Calculated properties

NaMgH3 (Pnma) by r²SCAN => highest phonon frequency ω_max 1491 cm^-1, DOS-weighted average phonon frequency ωav 623 cm^-1, Debye temperature from the first moment of the phonon density of states 1195 K, maximum phonon gap 144 cm^-1, E_ZPE 115.9 meV/atom, cV(298 K) 1.37 kJ/(kg K)